Si, substitutional Cd dopant, charge 0, spin 1, about C3v symmetry, nucleus: Si with 4 Si at 2.35 to 2.36 Å, 3.71 Å from the atom with the most spin, mean of 3 alike by HSE06 (remark: the ground state is unsure; the isotropic part lacks core polarization) -> isotropic ²⁹Si hyperfine coupling a -5.54 MHz, axial ²⁹Si hyperfine coupling b (A∥ = a + 2b) -1.73 MHz